1. K₂SrSnTe₄ [No. 121], under uniaxial strain of +1.5% in the [100] direction, other dimensions fixed: PBEsol (remark: without LO-TO splitting) maximum zone-center phonon frequency (no LO-TO splitting) 174 cm⁻¹
2. Cu2CdSiSSe3 [Cm], -1.6% uniaxial strain along [100]: TM uniaxial stress (tension positive) -0.980 GPa
3. YScSb₂ [No. 166]: PET-OMAD-S (machine-learned potential) modulus of rigidity (Hill average) 37.49 GPa, Hill-averaged Young's modulus 94.43 GPa, elastic constant C11 112.3 GPa, elastic constant C12 35.57 GPa, elastic constant C13 48.54 GPa, elastic constant C33 98.50 GPa
4. CsSnF₂Br [No. 8], -0.75% axial strain in the [010] direction: PBEsol longest Sn–neighbour distance in the first coordination sphere 2.062 Å, average Poisson strain 0.137 %